Simulation summary

Within transition-state theory with Eckart tunneling on CCSD(T)//ωB97X-D3(BJ), the protonolysis reaction Ta(CH3)3Cl2(g) + PH3(g) → Ta(CH3)3(PH2)Cl(g) + HCl(g) (remark: the same calculation in ωB97M-V missed its lab check on rates; its basis overbinds saddles with such heavy atoms, so the barrier is probably too low) is found to have a log10 k_HPL at 100 °C (k in cm³/molecule/s) of -34.2, a log10 k_HPL at 200 °C (k in cm³/molecule/s) of -29.8, a log10 k_HPL at 300 °C (k in cm³/molecule/s) of -26.8 and a log10 k_HPL at 400 °C (k in cm³/molecule/s) of -24.7.

A Zn atom (with a share of the trapped electrons; neighbours O at 1.99, 2.03 and 2.18 Å; nearest metal In at 2.72 Å; 1.41 Å from the defect) at an O vacancy (charge 0; the missing O was bonded to 2 In and 2 Zn; nearest metals Zn at 1.4 Å, In at 1.8 Å, Zn at 2.3 Å, In at 3.1 Å and Zn at 3.2 Å) in amorphous 1:3:2 indium-gallium-zinc oxide was studied in r²SCAN ΔSCF (remark: not checked against measurements; a learned potential made the glass), where its Zn 2p core-level binding energy shift relative to the Zn average in the defect-free film equals 0.23 eV.

Within r2SCAN, a free-standing 1.19 nm thick (101) film of MoSi2 in I4/mmm (12 atomic layers, both faces Si-terminated and cut 0.99 Å above the next Mo layer, with 7.4 Cl atoms/nm² adsorbed in an ordered layer on the top face, 300 K, current along [010]) (remark: not checked against measurements; the adsorbed atoms are so close that they probably repel and overlap) is found to have a ballistic-limit G/W of 4.27 G₀/nm, a ballistic electrical conductance divided by cross-section area of 0.279 ×10¹⁵ S/m², a ballistic conductance per unit area normalised by its bulk value of 2.58, a σ/σ_bulk in the constant relaxation time approximation with τ = τ_bulk of 1.89 and a G_bal/G_bal,clean along the same crystal direction of 0.572.

the gas-phase dissociative electron attachment e⁻ + MgCp(NEt2) → Mg(NEt2)⁻ + Cp was studied in B2GP-PLYP-D3(BJ)//ωB97X-D3(BJ) (remark: not checked against measurements), where its thermochemical threshold at 0 K equals 2.68 eV.

Within r²SCAN+rVV10, a bilayer of HfSSe (S-Hf-Se from the bottom) in AbC CbA stacking (sites lettered from the bottom, anions in capitals) (remark: not checked against measurements) is found to have a total energy relative to the AbC AcB stacking of 62.70 meV per unit cell, an interlayer separation measured between the facing planes of atoms of 3.663 Å and a potential step (top vacuum minus bottom vacuum) of -117.3 mV.

Within rev-vdW-DF2, SiH2Cl2 on Co/Si-terminated CoSi(100) with 13.7 preadsorbed Si atoms per nm² (periodic surface cell of 1.17 square nanometres) is found to have a r(Cl–Si) within the adsorbate of 2.06 Å and a r(Si–H) within the adsorbate of 1.48 Å.

Within HSE06 at r²SCAN's lattice, the complex formed by a Ti atom occupying a Hf lattice site and a B atom occupying a Si lattice site in hafnium silicate in I41/amd (orthorhombic C_2v center, charge q = -1) is found to have an average B–O bond length over 4 bonds to the defect B of 1.498 Å.

The band of the Si-N stretch of NH2 bonded to Mo and Si (one mode per cell) at the reacting site after the step Mo(CO)6 → Mo(CO)5* + CO on β-Si3N4(0001) covered with NH2 (6.0 nm⁻²) and NH (6.0 nm⁻²) (slab model with a cell area of 1.5 nm²) was studied in r²SCAN+rVV10 (remark: not checked against measurements; the product may have lower forms), where its IR band intensity per simulation cell (electric field along the surface normal) equals 60 km/mol.

Within r2SCAN, an O atom (bonded to 1 Ga and 2 Zn; 2.77 Å from the defect) at an O vacancy with one H 4.0 Å away (charge -1; as H on metal; the missing O was bonded to 1 Ga and 2 Zn; the metals nearest to the vacant site are Zn at 1.4 Å, Zn at 1.7 Å, Ga at 2.1 Å, Ga at 3.1 Å and Zn at 3.2 Å) in amorphous Ga-Zn-O with Ga:Zn = 1:2 (remark: not checked against measurements; a learned potential made the glass; metals trap two of the electrons, and in HSE06 such forms are almost never as stable as charge +1; without the cell's charged background, about 0.2 eV higher per unit of positive charge; with the core hole its sign may differ) is found to have an O 1s binding energy shift in the initial-state approximation, relative to the O mean in the pristine film of -0.39 eV and an initial-state O 1s core-level binding energy shift relative to the same atom in the defect-free structure of 0.13 eV.

Within HSE06 on r²SCAN geometries, an In atom (bonded to 6 O; 3.92 Å from the defect) at an O vacancy with one H 2.8 Å away (charge -1; as H on metal; the missing O was bonded to 3 In; the metals nearest to the vacant site are In at 1.5 Å, In at 1.9 Å, In at 2.3 Å, In at 2.8 Å and In at 3.4 Å) in amorphous In-Zn oxide (In:Zn = 5:1) (remark: such values missed their lab check, which had only other elements; a learned potential made the glass; metals trap two of the electrons, and in HSE06 such forms are almost never as stable as charge +1) is found to have a ¹¹⁵In quadrupolar coupling constant C_Q of 175 MHz.

the reaction SiH2I2* → SiH2I* + I* on Si-terminated MnP-type RhSi(011) (axes b < a < c) precovered with 8.8 Cl per nm² (1.58 nm² cell) was studied in optB88-vdW//rev-vdW-DF2 (remark: not checked against measurements), where its reaction energy at infinite separation of the adsorbed species equals -0.88 eV.

gaseous Se(NEtMe)2 (name: bis(ethylmethylamido)selenium) was studied in binary-encounter-Bethe (BEB) theory on Hartree-Fock orbitals with an ωB97M-V threshold (remark: not checked against measurements), where its rate coefficient for ionization by electron impact (Maxwell–Boltzmann distribution, k_BT_e = 2 eV) equals 8.7e-16 m³/s, its rate coefficient for ionization by electron impact (Maxwell–Boltzmann distribution, k_BT_e = 3 eV) equals 5.8e-15 m³/s, its rate coefficient for ionization by electron impact (Maxwell–Boltzmann distribution, k_BT_e = 5 eV) equals 3.4e-14 m³/s and its rate coefficient for ionization by electron impact (Maxwell–Boltzmann distribution, k_BT_e = 10 eV) equals 1.7e-13 m³/s.